{"compound": "methylated a-SiO2 representing SiOCH, with surface densities of 2.8 nm⁻² for Si-CH3 and 1.4 nm⁻² for OH", "system": "1-hexene adsorbed, in-plane cell area 1.45 nm²", "method": "HSE06-D3(BJ)//r2SCAN+rVV10", "remark": "not checked against measurements; one patch of a glass that a learned potential made; the slab may have a lower form", "molecular adsorption energy (negative if bound) [eV]": -0.76}